{"formula": "CuAgCo4", "sg": "Amm2", "xc": "PBEsol+DMFT", "largest lasting moment of a d shell in the paramagnet [μB]": 1.209, "largest instantaneous moment of a d shell [μB]": 1.729, "mass enhancement of the quasiparticles": 3.401}
{"formula": "Ba2Pd6GaAs", "sg": "R-3m", "case": "-1.5% uniaxial strain along [0001], other dimensions held", "xc": "r2SCAN", "remark": "doubtful: the average over energy may be far from the value at the Fermi level itself, and can even change the other way", "density of states within about 0.2 eV of the Fermi level [states/eV per atom]": 0.280}
{"formula": "Ni4PtFeMn4", "sg": "P4/m", "xc": "HSE06", "remark": "doubtful: it relaxed to a cell whose proportions differ from the given one's by over 8%", "density of states within about 0.2 eV of the Fermi level [states/eV per atom]": 0.190, "spin polarisation near the Fermi level [%]": 15.83, "largest spin moment on one atom [μB]": 4.263}
{"formula": "SnNiRhSc", "sg": "I-4m2", "case": "lattice fixed to that of ScRhPtSn", "xc": "BEEF-vdW", "net moment [μB per atom]": 0.00}
{"formula": "In2BAl5N8", "sg": "Cm", "xc": "r²SCAN+D3(BJ)-ATM", "remark": "doubtful: it includes the strain energy of another functional's geometry", "energy of formation [eV per atom]": -1.01}
{"formula": "CBrN", "sg": "I4mm", "case": "at 4 GPa", "xc": "GLLB-SC", "theoretical smallest direct gap [eV]": 6.304}
{"formula": "ψ-In2Au3", "xc": "PBEsol", "energy of formation [eV per atom]": -0.18}
{"formula": "Bi6SeTe8", "sg": "P3m1", "xc": "r²SCAN+rVV10", "energy of formation [eV per atom]": -0.28}
{"formula": "Zn6Pd2Pt", "sg": "C2/m", "case": "under biaxial strain of -1.5% in the (001) plane", "xc": "PBEsol", "density of states within about 0.2 eV of the Fermi level [states/eV per atom]": 0.261, "energy relative to the unstrained cell [meV/atom]": 2.005, "mean in-plane stress, positive in tension [GPa]": -1.619}
{"formula": "SnSHCl", "sg": "R3m", "xc": "r2SCAN", "remark": "doubtful: it includes the strain energy of another functional's geometry", "energy of formation [eV per atom]": 0.00}
{"formula": "SnGeO4", "sg": "Cmmm", "case": "+2.4% biaxial strain parallel to (100), zero out-of-plane strain", "xc": "HSE06", "theoretical smallest direct gap [eV]": 2.344}
{"formula": "CdSr2F6", "sg": "Cmce", "xc": "SevenNet-0 (machine-learned potential)", "remark": "without LO-TO splitting", "top optical phonon [cm⁻¹]": 384}
{"formula": "Lu6Al2O", "sg": "Fm-3m", "case": "on the lattice of Lu6In2O", "xc": "PBEsol", "density of states within about 0.2 eV of the Fermi level [states/eV per atom]": 0.801}
{"formula": "CrMn2ZnO6", "sg": "R3", "xc": "TM", "remark": "doubtful: it includes the strain energy of another functional's geometry", "energy of formation [eV per atom]": -1.81}
{"formula": "ReRbCsO4", "sg": "I-4", "xc": "LDA", "energy of formation [eV per atom]": -1.97}
{"formula": "InPd2Hf", "sg": "P4/mmm", "case": "under biaxial strain of +1.6% in the (001) plane", "xc": "PBEsol", "remark": "without LO-TO splitting", "top optical phonon [cm⁻¹]": 169}